DFT results

| Compound | Case | Theory | Remark | Preferred charge state in the p-type limit (Fermi level at the Si0.5Ge0.5 VBM) [e] | q (EF at Si0.5Ge0.5 CBM) [e] |
|---|---|---|---|---|---|
| a Si vacancy with added 3 H near the interface of pseudomorphic Si0.5Ge0.5 on Si(001) | 3.4 Å into the Si from interface 1 | DFT (r2SCAN) | one site in one model; shallow levels aren't counted | 0.00 | -1 |